Computed values

Zn2SeTe in Cm, on the lattice of Mn2SeTe
functional: PBEsol+U
computed bandgap: 0.39 eV
lab value: unstrained ZnSe0.5Te0.5 (alloy, F-43m): band gap 2.12 eV

C<sub>14</sub>H<sub>12</sub>Cl<sub>6</sub>Si<sub>2</sub> in P-1, No. 2, +1% biaxial strain in the (001) plane
functional: B3LYP
computed bandgap: 5.60 eV

MoFeGa in Imm2, No. 44, spins parallel
functional: optB86b-vdW
computed bandgap: 0.00 eV

Ca6W2N6O in R-3
functional: DD-r²SCANH
computed bandgap: 2.52 eV

Sc2HfZr3Zn6 in I4mm
functional: HISS
computed bandgap: 0.00 eV

OsO2F4 in P61, +1.5% biaxial strain in the (0001) plane
functional: HSE06+D3(BJ)
computed bandgap: 3.87 eV

Cs2K2Mg4Sb3As in I4mm
functional: HISS
computed bandgap: 1.86 eV

Gd<sub>2</sub>Co<sub>2</sub>B<sub>3</sub>C in P1, No. 1, at 1.5 GPa
functional: HSEsol
computed bandgap: 0.00 eV